Calculated properties

At the DFT (PBE) level, a (1 0 0)-oriented zirconium monogermanide surface (Pnma) (film thickness 14.2 Å) shows a work function of 2.78 eV.

At the DFT (PBE) level, a (10-10)-oriented Co2NiSi6 surface (P-3m1) (film thickness 9.8 Å) shows a work function of 4.80 eV.

According to PW91, a (1 1 0)-oriented TaWMo2 surface (Fm-3m) (film thickness 9.1 Å) has a work function of 4.78 eV.

According to DFT (PBEsol), a (0 0 1)-oriented PdNiGeSi surface (P21) (film thickness 5.6 Å) has a work function of 4.73 eV.

According to rev-vdW-DF2, a sheet of HfVTe4 (P2/m) (1 layer) has a work function of 5.06 eV.

At the PBE+D3(BJ) level, a thin (11-20)-oriented layer of CdSnSb2 (with a thickness of about 7 Å, orientation given in the ordered crystal's own axes) shows a work function of 4.73 eV.

At the PBE+D4 level, the (010) surface of Ca2GaSb (Amm2) (9.2 Å film) shows a work function of 3.31 eV.

At the DFT (PBEsol) level, a (1 1 0)-oriented Ag2CoSn surface (F-43m) (film thickness 6.7 Å) shows a work function of 4.57 eV.

According to DFT-LDA, a neutral Si vacancy defect (site 2 of 3) in a sheet of Si3H (32 atoms per supercell) has a work function of 4.82 eV.

At the r2SCAN meta-GGA level, a (0 1 0)-oriented CoAl6 surface (Immm) (film thickness 9.4 Å) shows a work function of 4.47 eV.

According to DFT (PBE), the (100) surface of SnGe (Fmmm) (5.5 Å film) has a work function of 4.01 eV.

According to DFT (PBE), a (11-20)-oriented LuRuS2 surface (R-3m) (film thickness 7.7 Å) has a work function of 3.95 eV.